- Si(100)-p(2×2) (clean, buckled dimers), surface Si atom (bonded to 3 Si, and to W of the adsorbate; 0.3 Å below the adsorbate-free surface's top heavy atom) beside reacted WOCl4 (split into Cl2OW (on Si) and 2 × Cl (on Si)), coverage 0.85 × 10¹⁴ cm⁻²: r²SCAN+rVV10 (remark: other products may be lower) minimum Si–Si bond length 2.36 Å, longest Si–Si bond 2.55 Å, r(Si_surf–W_ads) 2.33 Å